First-principles data

1. NaInTe2 (#140): DFT-PBE hole conductivity effective mass (directional harmonic mean) 0.464 m_0
2. Cd6SeS2Te3 (#157): DFT-PBE (remark: doubtful: it includes the strain energy of another functional's geometry) formation energy from the elements -0.51 eV/atom
3. ordered In0.5Al0.5As0.5Sb0.5 (#160), at 2 gigapascals: DFT-PBE a 4.330 Å, lattice constant c 21.10 Å, density ρ 4.922 g/cm^3, avg. NN distance r_NN 2.552 Å, shortest Al–X distance (X in the first shell) 2.453 Å, maximum first-shell bond length around aluminum 2.651 Å
4. β′-MgAg, at 4 gigapascals: DFT-PBE mean density of states in a window of roughly ±0.2 eV centred on E_F 0.266 states/eV per atom, mean Fermi velocity ⟨v_F⟩ 13.38 10⁵ m/s
5. La2CoTiO6 (#225): DFT-PBE (remark: not the ground state) formation energy from the elements -2.74 eV/atom
6. CaRh2O4 (Fd-3m): HSE06@PBE calculated lowest direct bandgap 3.013 eV
7. NbWMo2Se8 (#156), at 2 gigapascals: PBE+D3(BJ) a 3.288 Å, lattice constant c 24.80 Å, density ρ 7.872 g/cm^3, avg. NN distance r_NN 2.535 Å, shortest Se–X distance (X in the first shell) 2.523 Å, maximum first-shell bond length around selenium 2.563 Å
8. PbGeAs2 (#160): PBE+D3 calculated energy gap 0.00 eV
9. ordered AlAs0.5Sb0.5 (#115), in the unit cell of Ga2AsSb: MACE-MPA-0 (machine-learned potential) (remark: without LO-TO splitting) highest optical phonon frequency at Γ 306 cm⁻¹
10. ordered Ta0.5Nb0.5N (#59), at 2.5 gigapascals: DFT-PBE calculated energy gap 0.00 eV
11. VSiC2 (#186): DFT-PBEsol (remark: without LO-TO splitting) highest optical phonon frequency at Γ 769 cm⁻¹
12. boron nitride (BN), 2D form, strained +1.5% along both in-plane axes: DFT-PBE ionization energy 5.88 eV